DFT results

Formula & Space group & System & measured & Functional & Remark & Result \\
\hline
VO2 (vanadium(IV) oxide) & Fd-3m & - & - & r2SCAN+U & - & maximum atomic magnetic moment μ_max 0.81 Bohr magnetons; saturation magnetization 0.17 T; abs((N_↑ − N_↓)/(N_↑ + N_↓)) at EF 100 %; energy of the lowest non-ferromagnetic order relative to the ferromagnetic state 50 meV per magnetic atom \\
Na3MnI2Cl3 & P2/m & - & - & r2SCAN+U & the magnetic order is undecided & magnetic moment per atom 0.6 μ_B/atom \\
MoCr2C2 & Pnma & - & - & DFT-PBE & - & bulk modulus B0 325 GPa \\
MgMnAlH6 & P4/nmm & - & - & PBEsol, harmonic & - & PBEsol frequency of the lowest zone-center optical mode (imaginary given as negative) 161 cm-1; highest Γ-point phonon frequency without LO-TO splitting (PBEsol) 2034 cm-1; PBEsol-calculated frequency of the lowest-lying cell-doubling phonon (negative for an unstable mode) 109 cm-1; PBEsol frequency of the most unstable phonon mode (negative, or 0 if no mode is unstable) 0 cm-1; PBEsol highest phonon frequency ω_max 2036 cm-1; mean vibrational frequency calculated with the PBEsol functional 813 cm-1 \\
SrCoF6 & R-3m & - & - & r2SCAN+U & - & reaction energy for F2 evolution 1.42 eV per molecule; first-step weight loss due to F2 release 7.3 % \\
Ca2Hf7O16 & R-3 & - & - & DFT-r2SCAN & - & magnetic moment per atom 0.0 μ_B/atom \\
BiO(N3) & P4/nmm & - & - & r2SCANh & - & mean atomic volume 16 A^3/atom \\
ordered Na0.5Li2.5P & P4/mmm & - & - & LAK & - & mean atomic volume 14 A^3/atom \\
PbS (lead monosulfide) & Cmcm & - & PbS (Fm-3m): cohesive energy = 574.2 kJ/mol (298 K); PbS (phase not stated): density = 7500 kg/m³ (cubic) & r2SCAN+rVV10 & - & density ρ 7.70 g/cm3; E_hull (compound itself excluded from the hull) 19 meV/atom; crystal binding energy relative to isolated atoms 3.74 eV atom⁻¹ \\
Li4MnOCl4 & P3m1 & - & - & DFT-r2SCAN & - & magnetic moment per atom 0.0 μ_B/atom \\
NaCoS2 & R-3m & - & - & DFT-r2SCAN & - & magnetic moment per atom 0.0 μ_B/atom \\
Bi2CdSe4 & C2/m & - & - & r2SCAN+rVV10 & - & mean atomic volume 27 A^3/atom \\
Cs2LiYP2 & P-4m2 & - & - & DFT-r2SCAN & - & density ρ 3.79 g/cm3; E_hull (compound itself excluded from the hull) -1 meV/atom; crystal binding energy relative to isolated atoms 3.25 eV atom⁻¹ \\
MnGeP2 & I-42d & - & - & DFT-r2SCAN & - & theoretical minimum vertical gap between the valence and conduction bands 1.40 eV \\
spinel CoFe2O4 & Fd-3m & double counting: following, kelvin: 600 & - & PBEsol+DMFT at 600 K, paramagnetic & - & theoretical energy gap of the paramagnetic state from dynamical mean-field theory 4.3 eV; maximum persistent local moment μ_loc (one Cartesian component, paramagnetic DMFT) 4.7 Bohr magnetons; largest equal-time local moment ⟨m_z²⟩^(1/2) from dynamical mean-field theory (DMFT) 4.76 Bohr magnetons \\
MnNiAs & F-43m & - & - & DFT-r2SCAN & - & rigidity modulus 50 GPa; Young's modulus 132 GPa \\
Cs3LuCl6 & P2_1/c & - & - & r2SCAN+rVV10 & - & heat of formation -2.5 eV atom⁻¹ \\
corundum (aluminum(III) oxide) & - & - & - & DFT-HSE06 & - & magnetic moment per atom 0.0 μ_B/atom \\
Ba2NiTeO6 & R-3m & - & - & DFT-PBE & - & density ρ 6.43 g/cm3; E_hull (compound itself excluded from the hull) 20 meV/atom; crystal binding energy relative to isolated atoms 4.76 eV atom⁻¹ \\
zinc-blende copper monobromide & - & - & formation enthalpy = -25.3 kcal/mol, or -0.549 eV/atom (298 K) & r2SCANh & - & heat of formation -0.4 eV atom⁻¹ \\
Rb3Mo2Br9 & R3m & - & - & r2SCAN+rVV10 & - & density ρ 4.48 g/cm3; E_hull (compound itself excluded from the hull) 10 meV/atom; crystal binding energy relative to isolated atoms 3.33 eV atom⁻¹ \\
CsKCd2F6 & Pmc2_1 & - & - & r2SCAN+rVV10 & - & density ρ 5.00 g/cm3; E_hull (compound itself excluded from the hull) 12 meV/atom; crystal binding energy relative to isolated atoms 3.71 eV atom⁻¹ \\
rhombohedral trinickel carbide & - & - & Ni3C (hexagonal, R-3c): formation enthalpy = 36 kJ/mol, or 0.0933 eV/atom (298 K) & DFT-r2SCAN & - & heat of formation 0.1 eV atom⁻¹ \\
CsHSO3 & R3m & - & - & DFT-r2SCAN & - & density ρ 3.53 g/cm3; E_hull (compound itself excluded from the hull) 85 meV/atom; crystal binding energy relative to isolated atoms 3.95 eV atom⁻¹ \\